Simulation summary

Within LAK on r2SCAN geometries, a Zn atom (bonded to 4 O; to 5 O without the defect; 2.48 Å from the defect) at an O vacancy (charge 0; the missing O was bonded to 1 In and 3 Zn; nearest metals Zn at 1.7 Å, Zn at 1.9 Å, In at 2.0 Å, Zn at 2.5 Å and Ga at 3.5 Å) in InGaZnO₄ in the amorphous phase (remark: such values missed their lab check; a learned potential made the glass; it may ionize in a larger cell) is found to have a ⁶⁷Zn C_Q of 29.6 MHz.